First-principles data

Formula, Case, Theory, Remark, Result
N on O's site with added F near the interface of amorphous Al2O3 on amorphous InGaZnO4, 6.5 Å into the amorphous InGaZnO4 from interface 1, HISS, one site in one model; includes a wider rearrangement of the stack; an unsure charge correction; its depth differs with its charge; not checked against measurements, binding energy (positive if bound) relative to a free F atom (charge +4 before and after) 5.18 eV; binding energy (positive if bound) relative to a free F atom (Fermi level at the VBM of amorphous InGaZnO4) 5.18 eV; binding energy (positive if bound) relative to a free F atom (Fermi level at mid-gap of amorphous InGaZnO4) 4.54 eV
"an As dangling bond (backed by one Al, one Ga and one In) with added F near the interface of Al2O3 on As-terminated In0.5Ga0.5As(001)", "0.8 Å into the In0.5Ga0.5As from interface 2, the lower As-terminated (001) face of In0.5Ga0.5As against Al2O3", HSE06, "one site in one model; the carrier is trapped on other atoms nearby; the site was built around H, so may be tight; a lower structure may be missing; a nearby site is lower; a lower state of another sort isn't counted; not checked against measurements", binding energy (positive if bound) relative to a free F atom (charge 0 before and after) 3.56 eV
F-terminated Si dangling bond (Si2O≡Si-F) near the SiO2/Si(001) interface, 1.3 Å into the Si from interface 1, HISS, "one site in one model; the site was built around H, so may be tight; a lower structure may be missing; not checked against measurements", binding energy (positive if bound) relative to a free F atom (charge 0 before and after) 6.32 eV; binding energy (positive if bound) relative to a free F atom (Fermi level at the VBM of Si) 5.92 eV; binding energy (positive if bound) relative to a free F atom (Fermi level at mid-gap of Si) 6.32 eV; binding energy (positive if bound) relative to a free F atom (Fermi level at the CBM of Si) 6.32 eV
(Al_Ga + F) near the a-SiO2/a-InGaZnO4 interface (model 2), 2.3 Å into the amorphous InGaZnO4 from interface 1, HSE06, one site in one model; includes a wider rearrangement of the stack; its depth differs with its charge; not checked against measurements, binding energy (positive if bound) relative to a free F atom (Fermi level at the VBM of amorphous InGaZnO4) 4.61 eV
O vacancy–F complex near the amorphous Al2O3/bixbyite In2O3(001) interface, 0.1 Å into the amorphous Al2O3 from interface 1, HISS, one site in one model; includes a wider rearrangement of the stack; not checked against measurements, binding energy (positive if bound) relative to a free F atom (charge +1 before and after) 5.88 eV; binding energy (positive if bound) relative to a free F atom (Fermi level at the CBM of bixbyite In2O3) 5.32 eV
"undercoordinated C site (three Si neighbors, one dangling bond) to which F has been added near the boundary between SiO2 and 4H-SiC(11-20)", 0.9 Å into the 4H-SiC from interface 1, HSE06, "one site in one model; the site was built around H, so may be tight; a lower structure may be missing; not checked against measurements", binding energy (positive if bound) relative to a free F atom (charge 0 before and after) 3.62 eV; binding energy (positive if bound) relative to a free F atom (Fermi level at the VBM of 4H-SiC) 3.62 eV; binding energy (positive if bound) relative to a free F atom (Fermi level at mid-gap of 4H-SiC) 3.62 eV; binding energy (positive if bound) relative to a free F atom (Fermi level at the CBM of 4H-SiC) 2.37 eV
V_O with added F near the a-HfO2/a-InGa3Zn2O8 interface, 2.0 Å into the amorphous HfO2 from interface 1, HISS, one site in one model; not checked against measurements, binding energy (positive if bound) relative to a free F atom (charge +1 before and after) 6.75 eV
V_O with added F near the a-HfO2/a-In3GaZn2O8 interface, 0.5 Å into the amorphous In3GaZn2O8 from interface 1, HSE06, one site in one model; a lower structure may be missing; not checked against measurements, binding energy (positive if bound) relative to a free F atom (Fermi level at the VBM of amorphous In3GaZn2O8) 3.79 eV; binding energy (positive if bound) relative to a free F atom (Fermi level at mid-gap of amorphous In3GaZn2O8) 4.92 eV
V_O with added F near the a-HfO2/a-In2O3 interface, 0.6 Å into the amorphous In2O3 from interface 1, HISS, one site in one model; not checked against measurements, binding energy (positive if bound) relative to a free F atom (charge +1 before and after) 5.69 eV; binding energy (positive if bound) relative to a free F atom (Fermi level at the CBM of amorphous In2O3) 5.17 eV
N vacancy with added F near the interface of SiO2 on the polar faces of GaN, "1.3 Å into the GaN from interface 1, the Ga face, (0001), of GaN against SiO2", HISS, one site in one model; the defect moves or rebonds away from this site; includes a wider rearrangement of the stack; its rebonding leaves an atom further out short of a bond; its depth differs with its charge; not checked against measurements, binding energy (positive if bound) relative to a free F atom (charge +2 before and after) 4.54 eV; binding energy (positive if bound) relative to a free F atom (Fermi level at the VBM of GaN) 2.11 eV; binding energy (positive if bound) relative to a free F atom (Fermi level at mid-gap of GaN) 4.14 eV
Si dangling bond (backed by two O and one Si) with added F near the interface of SiO2 on Si0.75Ge0.25(110) strained to Si, 1.4 Å into the amorphous SiO2 from interface 1, r2SCAN, "one site in one model; the site was built around H, so may be tight; a lower structure may be missing; not checked against measurements", binding energy (positive if bound) relative to a free F atom (charge 0 before and after) 6.69 eV; binding energy (positive if bound) relative to a free F atom (Fermi level at the VBM of Si0.75Ge0.25) 6.64 eV; binding energy (positive if bound) relative to a free F atom (Fermi level at mid-gap of Si0.75Ge0.25) 6.69 eV; binding energy (positive if bound) relative to a free F atom (Fermi level at the CBM of Si0.75Ge0.25) 6.69 eV
V_O with added F near the a-Al2O3/a-In3GaZn2O8 interface, 0.4 Å into the amorphous In3GaZn2O8 from interface 1, HISS, one site in one model; not checked against measurements, binding energy (positive if bound) relative to a free F atom (charge +1 before and after) 6.55 eV